- gaseous WF5(OSiMe3)⁻, doublet, anion of: pentafluoro(trimethylsiloxo)tungsten: ωB97X-D3(BJ) largest F–W–O bond angle 176 deg
- gaseous WF3(OH)⁻, doublet, anion of: trifluoro(hydroxo)tungsten: ωB97X-D3(BJ) largest F–W–O bond angle 176 deg
- gaseous WF5(OtBu)⁻, doublet, anion of: (tert-butoxo)pentafluorotungsten: ωB97X-D3(BJ) largest F–W–O bond angle 175 deg